{"compound": "ScHgF4", "space_group": "R-3m, rhombohedral", "method": "r²SCAN", "energy of formation [eV per atom]": -3.1}
{"compound": "ordered Mo3Al0.5Ga0.5", "space_group": "Pm-3, cubic", "method": "SCAN", "remark": "doubtful: it includes the strain energy of another functional's geometry", "energy of formation [eV per atom]": -0.2}